Computed values

Q: What does HSE give for the point defect Zrᵢ in diamond cubic Si in Fd3̄m (ground-state configuration in each charge state) (remark: the spin is unsure)?
A: The change in formation energy at a hydrostatic volume change of -1.5% (charge +1, Fermi level at the valence band top) is 148 meV, the change in formation energy at a hydrostatic volume change of +1.5% (charge +1, Fermi level at the valence band top) is -141 meV, the change in formation energy at -2% biaxial strain in the (001) plane in the most favourable orientation (charge +1, Fermi level at the valence band top) is 348 meV, the change in formation energy at +2% biaxial strain in the (001) plane in the most favourable orientation (charge +1, Fermi level at the valence band top) is -62 meV, the change in formation energy at -1% strain under uniaxial stress along [110] in the most favourable orientation (charge +1, Fermi level at the valence band top) is 128 meV and the change in formation energy at +1% strain under uniaxial stress along [110] in the most favourable orientation (charge +1, Fermi level at the valence band top) is -19 meV.

Task: estimate the HSE result for the point defect Ruᵢ in 4H-SiC in P6₃mc (ground-state configuration in each charge state) (remark: not checked against measurements).
Answer: change in formation energy at a hydrostatic volume change of -1.5% (charge -1, Fermi level at the valence band top) 398 meV, change in formation energy at a hydrostatic volume change of +1.5% (charge -1, Fermi level at the valence band top) -383 meV, change in formation energy at -2% biaxial strain in the (001) plane (charge -1, Fermi level at the valence band top) 896 meV, change in formation energy at +2% biaxial strain in the (001) plane (charge -1, Fermi level at the valence band top) -1066 meV, change in formation energy at -1% strain under uniaxial stress along [100] in the most favourable orientation (charge -1, Fermi level at the valence band top) 81 meV and change in formation energy at +1% strain under uniaxial stress along [100] in the most favourable orientation (charge -1, Fermi level at the valence band top) -265 meV

Q: What does HSE give for the point defect V_Al in wurtzite AlN (ground-state configuration in each charge state) (remark: not checked against measurements)?
A: The change in formation energy at a hydrostatic volume change of -1.5% (charge -1, Fermi level at the valence band top) is 70 meV, the change in formation energy at a hydrostatic volume change of +1.5% (charge -1, Fermi level at the valence band top) is -86 meV, the change in formation energy at -2% biaxial strain in the (001) plane (charge -1, Fermi level at the valence band top) is 347 meV, the change in formation energy at +2% biaxial strain in the (001) plane (charge -1, Fermi level at the valence band top) is -474 meV, the change in formation energy at -1% strain under uniaxial stress along [100] in the most favourable orientation (charge -1, Fermi level at the valence band top) is 58 meV and the change in formation energy at +1% strain under uniaxial stress along [100] in the most favourable orientation (charge -1, Fermi level at the valence band top) is -104 meV.

Task: estimate the HSE result for the point defect Al_Ge in α-quartz GeO₂ in P3₁21 (ground-state configuration in each charge state) (remark: not checked against measurements).
Answer: change in formation energy at a hydrostatic volume change of -1.5% (charge -1, Fermi level at the valence band top) 16 meV, change in formation energy at a hydrostatic volume change of +1.5% (charge -1, Fermi level at the valence band top) -19 meV, change in formation energy at -2% biaxial strain in the (001) plane (charge -1, Fermi level at the valence band top) 30 meV, change in formation energy at +2% biaxial strain in the (001) plane (charge -1, Fermi level at the valence band top) -64 meV, change in formation energy at -1% strain under uniaxial stress along [100] in the most favourable orientation (charge -1, Fermi level at the valence band top) 3 meV and change in formation energy at +1% strain under uniaxial stress along [100] in the most favourable orientation (charge -1, Fermi level at the valence band top) -16 meV

Q: What does HSE give for the point defect Na_Zn in cubic ZnS (ground-state configuration in each charge state) (remark: not checked against measurements)?
A: The change in formation energy at a hydrostatic volume change of -1.5% (charge -1, Fermi level at the valence band top) is 81 meV, the change in formation energy at a hydrostatic volume change of +1.5% (charge -1, Fermi level at the valence band top) is -82 meV, the change in formation energy at -2% biaxial strain in the (001) plane (charge -1, Fermi level at the valence band top) is 20 meV, the change in formation energy at +2% biaxial strain in the (001) plane (charge -1, Fermi level at the valence band top) is -195 meV, the change in formation energy at -1% strain under uniaxial stress along [110] (charge -1, Fermi level at the valence band top) is -21 meV and the change in formation energy at +1% strain under uniaxial stress along [110] (charge -1, Fermi level at the valence band top) is -50 meV.

Task: estimate the HSE result for the point defect Cᵢ in diamond (C) (ground-state configuration in each charge state) (remark: the spin is unsure).
Answer: change in formation energy at a hydrostatic volume change of -1.5% (charge 0) 468 meV, change in formation energy at a hydrostatic volume change of +1.5% (charge 0) -456 meV, change in formation energy at -2% biaxial strain in the (001) plane in the most favourable orientation (charge 0) 384 meV, change in formation energy at +2% biaxial strain in the (001) plane in the most favourable orientation (charge 0) -1459 meV, change in formation energy at -1% strain under uniaxial stress along [110] in the most favourable orientation (charge 0) 93 meV and change in formation energy at +1% strain under uniaxial stress along [110] in the most favourable orientation (charge 0) -360 meV

Task: estimate the HSE result for N_O-Hᵢ in alpha-quartz SiO₂ (ground-state configuration in each charge state) (remark: the supercell may bias an open shell's anisotropy; not checked against measurements).
Answer: change in formation energy at a hydrostatic volume change of -1.5% (charge +1, Fermi level at the valence band top) 8 meV, change in formation energy at a hydrostatic volume change of +1.5% (charge +1, Fermi level at the valence band top) -4 meV, change in formation energy at -2% biaxial strain in the (001) plane (charge +1, Fermi level at the valence band top) -3 meV, change in formation energy at +2% biaxial strain in the (001) plane (charge +1, Fermi level at the valence band top) 20 meV, change in formation energy at -1% strain under uniaxial stress along [100] in the most favourable orientation (charge +1, Fermi level at the valence band top) -12 meV and change in formation energy at +1% strain under uniaxial stress along [100] in the most favourable orientation (charge +1, Fermi level at the valence band top) 4 meV

Q: What does HSE give for interstitial C in β-Si3N4 in P63/m (in its lowest form at each charge) (remark: not checked against measurements)?
A: The change in formation energy at a hydrostatic volume change of -1.5% (charge -2, Fermi level at the valence band top) is 185 meV, the change in formation energy at a hydrostatic volume change of +1.5% (charge -2, Fermi level at the valence band top) is -190 meV, the change in formation energy at -2% biaxial strain in the (001) plane (charge -2, Fermi level at the valence band top) is 168 meV, the change in formation energy at +2% biaxial strain in the (001) plane (charge -2, Fermi level at the valence band top) is -212 meV, the change in formation energy at -1% strain under uniaxial stress along [100] in the most favourable orientation (charge -2, Fermi level at the valence band top) is -86 meV and the change in formation energy at +1% strain under uniaxial stress along [100] in the most favourable orientation (charge -2, Fermi level at the valence band top) is -184 meV.

Q: What does HSE give for V_As-Hᵢ in zinc-blende GaAs in F4̄3m (ground-state configuration in each charge state)?
A: The change in formation energy at a hydrostatic volume change of -1.5% (charge 0) is -70 meV, the change in formation energy at a hydrostatic volume change of +1.5% (charge 0) is 53 meV, the change in formation energy at +2% biaxial strain in the (001) plane in the most favourable orientation (charge 0) is -42 meV, the change in formation energy at -1% strain under uniaxial stress along [110] in the most favourable orientation (charge 0) is -143 meV and the change in formation energy at +1% strain under uniaxial stress along [110] in the most favourable orientation (charge 0) is -27 meV.

Task: estimate the HSE result for N_Ge-Oᵢ in Ge-I (ground-state configuration in each charge state).
Answer: change in formation energy at a hydrostatic volume change of -1.5% (charge 0) -43 meV, change in formation energy at a hydrostatic volume change of +1.5% (charge 0) 36 meV, change in formation energy at -2% biaxial strain in the (001) plane in the most favourable orientation (charge 0) -139 meV, change in formation energy at +2% biaxial strain in the (001) plane in the most favourable orientation (charge 0) 23 meV, change in formation energy at -1% strain under uniaxial stress along [110] in the most favourable orientation (charge 0) -109 meV and change in formation energy at +1% strain under uniaxial stress along [110] in the most favourable orientation (charge 0) -85 meV

Task: estimate the HSE result for the point defect Ti_Hf in ordered Hf₀.₅Zr₀.₅O₂ in Pc (alloy with ordered site occupancies, energetically preferred defect structure taken separately for each charge) (remark: not checked against measurements).
Answer: change in formation energy at a hydrostatic volume change of -1.5% (charge 0) -85 meV, change in formation energy at a hydrostatic volume change of +1.5% (charge 0) 56 meV, change in formation energy at -2% biaxial strain in the (001) plane (charge 0) -202 meV, change in formation energy at +2% biaxial strain in the (001) plane (charge 0) 32 meV, change in formation energy at -1% strain under uniaxial stress along [100] (charge 0) -9 meV and change in formation energy at +1% strain under uniaxial stress along [100] (charge 0) -9 meV

Q: What does RPBE give for the point defect Ni_Co in Co in Fm3̄m (remark: this method missed its lab check)?
A: The change in formation energy at a hydrostatic volume change of -1.5% is -2 meV, the change in formation energy at a hydrostatic volume change of +1.5% is 2 meV, the change in formation energy at -2% biaxial strain in the (111) plane is -4 meV, the change in formation energy at +2% biaxial strain in the (111) plane is 4 meV, the change in formation energy at -1% strain under uniaxial stress along [100] is -1 meV and the change in formation energy at +1% strain under uniaxial stress along [100] is 0 meV.

Q: What does HSE give for the point defect Niᵢ in wurtzite GaN (ground-state configuration in each charge state) (remark: not checked against measurements)?
A: The change in formation energy at a hydrostatic volume change of -1.5% (charge +2, Fermi level at the valence band top) is 185 meV, the change in formation energy at a hydrostatic volume change of +1.5% (charge +2, Fermi level at the valence band top) is -179 meV, the change in formation energy at -2% biaxial strain in the (001) plane (charge +2, Fermi level at the valence band top) is 607 meV, the change in formation energy at +2% biaxial strain in the (001) plane (charge +2, Fermi level at the valence band top) is -285 meV, the change in formation energy at -1% strain under uniaxial stress along [100] in the most favourable orientation (charge +2, Fermi level at the valence band top) is 173 meV and the change in formation energy at +1% strain under uniaxial stress along [100] in the most favourable orientation (charge +2, Fermi level at the valence band top) is -27 meV.

Task: estimate the HSE result for Cu_Zn-V_O in wurtzite ZnO (ground-state configuration in each charge state) (remark: not checked against measurements).
Answer: change in formation energy at a hydrostatic volume change of -1.5% (charge +2, Fermi level at the valence band top) 178 meV, change in formation energy at a hydrostatic volume change of +1.5% (charge +2, Fermi level at the valence band top) -182 meV, change in formation energy at -2% biaxial strain in the (001) plane (charge +2, Fermi level at the valence band top) 384 meV, change in formation energy at +2% biaxial strain in the (001) plane (charge +2, Fermi level at the valence band top) -451 meV, change in formation energy at -1% strain under uniaxial stress along [100] in the most favourable orientation (charge +2, Fermi level at the valence band top) 84 meV and change in formation energy at +1% strain under uniaxial stress along [100] in the most favourable orientation (charge +2, Fermi level at the valence band top) -42 meV

Q: What does GGA-PBEsol give for the point defect Rh_Ni in B2 NiAl (remark: not checked against measurements)?
A: The change in formation energy at a hydrostatic volume change of -1.5% is 60 meV, the change in formation energy at a hydrostatic volume change of +1.5% is -55 meV, the change in formation energy at -2% biaxial strain in the (001) plane is 68 meV, the change in formation energy at +2% biaxial strain in the (001) plane is -39 meV, the change in formation energy at -1% strain under uniaxial stress along [100] is 10 meV and the change in formation energy at +1% strain under uniaxial stress along [100] is -6 meV.

Q: What does GGA-PBEsol give for the point defect Be_Ir in fcc Ir (remark: this method missed its lab check)?
A: The change in formation energy at a hydrostatic volume change of -1.5% is -140 meV, the change in formation energy at a hydrostatic volume change of +1.5% is 125 meV, the change in formation energy at -2% biaxial strain in the (111) plane is -335 meV, the change in formation energy at +2% biaxial strain in the (111) plane is 196 meV, the change in formation energy at -1% strain under uniaxial stress along [100] is -45 meV and the change in formation energy at +1% strain under uniaxial stress along [100] is 31 meV.

Task: estimate the RPBE result for the point defect Cu_Fe in bcc Fe in Im3̄m (remark: this method missed its lab check).
Answer: change in formation energy at a hydrostatic volume change of -1.5% 50 meV, change in formation energy at a hydrostatic volume change of +1.5% -61 meV, change in formation energy at -2% biaxial strain in the (110) plane 73 meV, change in formation energy at +2% biaxial strain in the (110) plane -97 meV, change in formation energy at -1% strain under uniaxial stress along [100] 8 meV and change in formation energy at +1% strain under uniaxial stress along [100] -14 meV

Task: estimate the GGA-PBEsol result for the point defect Pt_Ti in C54 TiSi₂ (remark: not checked against measurements).
Answer: change in formation energy at a hydrostatic volume change of -1.5% -23 meV, change in formation energy at a hydrostatic volume change of +1.5% 21 meV, change in formation energy at -2% biaxial strain in the (001) plane -98 meV, change in formation energy at +2% biaxial strain in the (001) plane -3 meV, change in formation energy at -1% strain under uniaxial stress along [100] -36 meV and change in formation energy at +1% strain under uniaxial stress along [100] 25 meV

Task: estimate the HSE result for the point defect Ag_Ga in β-Ga₂O₃ in C2/m (ground-state configuration in each charge state) (remark: the supercell may bias an open shell's anisotropy; not checked against measurements).
Answer: change in formation energy at a hydrostatic volume change of -1.5% (charge -1, Fermi level at the valence band top) 175 meV, change in formation energy at a hydrostatic volume change of +1.5% (charge -1, Fermi level at the valence band top) -172 meV, change in formation energy at -2% biaxial strain in the (001) plane (charge -1, Fermi level at the valence band top) 340 meV, change in formation energy at +2% biaxial strain in the (001) plane (charge -1, Fermi level at the valence band top) -473 meV, change in formation energy at -1% strain under uniaxial stress along [100] (charge -1, Fermi level at the valence band top) 17 meV and change in formation energy at +1% strain under uniaxial stress along [100] (charge -1, Fermi level at the valence band top) -22 meV

Q: What does GGA-PBEsol give for Nb on Ni's site in MnP-type NiSi in Pnma (remark: not checked against measurements)?
A: The change in formation energy at a hydrostatic volume change of -1.5% is 202 meV, the change in formation energy at a hydrostatic volume change of +1.5% is -195 meV, the change in formation energy at -2% biaxial strain in the (001) plane is 158 meV, the change in formation energy at +2% biaxial strain in the (001) plane is -218 meV, the change in formation energy at -1% strain under uniaxial stress along [100] is 64 meV and the change in formation energy at +1% strain under uniaxial stress along [100] is -66 meV.

Task: estimate the HSE result for vanadium replacing Si in zinc-blende Si₀.₅Ge₀.₅ in F4̄3m (alloy with ordered site occupancies, energetically preferred defect structure taken separately for each charge) (remark: not checked against measurements).
Answer: change in formation energy at a hydrostatic volume change of -1.5% (charge -1, Fermi level at the valence band top) 58 meV, change in formation energy at a hydrostatic volume change of +1.5% (charge -1, Fermi level at the valence band top) -59 meV, change in formation energy at -2% biaxial strain in the (001) plane (charge -1, Fermi level at the valence band top) -25 meV, change in formation energy at +2% biaxial strain in the (001) plane (charge -1, Fermi level at the valence band top) -294 meV, change in formation energy at -1% strain under uniaxial stress along [110] (charge -1, Fermi level at the valence band top) -51 meV and change in formation energy at +1% strain under uniaxial stress along [110] (charge -1, Fermi level at the valence band top) -69 meV

Task: estimate the HSE result for the point defect Oᵢ in cassiterite (SnO₂) (ground-state configuration in each charge state) (remark: not checked against measurements).
Answer: change in formation energy at a hydrostatic volume change of -1.5% (charge 0) 119 meV, change in formation energy at a hydrostatic volume change of +1.5% (charge 0) -118 meV, change in formation energy at -2% biaxial strain in the (001) plane (charge 0) 108 meV, change in formation energy at +2% biaxial strain in the (001) plane (charge 0) -101 meV, change in formation energy at -1% strain under uniaxial stress along [100] in the most favourable orientation (charge 0) 11 meV and change in formation energy at +1% strain under uniaxial stress along [100] in the most favourable orientation (charge 0) -11 meV

Task: estimate the HSE result for the point defect Sn_Si in Si₂N₂O in Cmc2₁ (ground-state configuration in each charge state) (remark: a doubtful state; not checked against measurements).
Answer: change in formation energy at a hydrostatic volume change of -1.5% (charge -2, Fermi level at the valence band top) 242 meV, change in formation energy at a hydrostatic volume change of +1.5% (charge -2, Fermi level at the valence band top) -222 meV, change in formation energy at -2% biaxial strain in the (001) plane (charge -2, Fermi level at the valence band top) 542 meV, change in formation energy at +2% biaxial strain in the (001) plane (charge -2, Fermi level at the valence band top) -448 meV, change in formation energy at -1% strain under uniaxial stress along [100] (charge -2, Fermi level at the valence band top) 106 meV and change in formation energy at +1% strain under uniaxial stress along [100] (charge -2, Fermi level at the valence band top) -116 meV

Task: estimate the GGA-PBEsol result for the point defect In_Ta in θ-TaN (remark: not checked against measurements).
Answer: change in formation energy at a hydrostatic volume change of -1.5% 143 meV, change in formation energy at a hydrostatic volume change of +1.5% -147 meV, change in formation energy at -2% biaxial strain in the (001) plane 228 meV, change in formation energy at +2% biaxial strain in the (001) plane -297 meV, change in formation energy at -1% strain under uniaxial stress along [100] 53 meV and change in formation energy at +1% strain under uniaxial stress along [100] -39 meV